DFT results

Q: What does MACE-MPA-0 (machine-learned potential) give for BaAg2SnSSe3 (space group Cm) (remark: without LO-TO splitting)?
A: The maximum zone-center phonon frequency (no LO-TO splitting) is 301 1/cm.

Q: What does EAM (force field) give for Ti8Co3Cu (space group C222) (remark: doubtful: it relaxed to a cell whose proportions differ from the given one's by over 8%; without LO-TO splitting)?
A: The maximum zone-center phonon frequency (no LO-TO splitting) is 338 1/cm.

Task: estimate the PET-OMat-S (machine-learned potential) result for FeCu2Ga (space group P4/mmm) (remark: without LO-TO splitting).
Answer: maximum zone-center phonon frequency (no LO-TO splitting) 258 1/cm

Task: estimate the r²SCAN result for Ni3Pd (space group I4/mmm) (remark: without LO-TO splitting).
Answer: maximum zone-center phonon frequency (no LO-TO splitting) 273 1/cm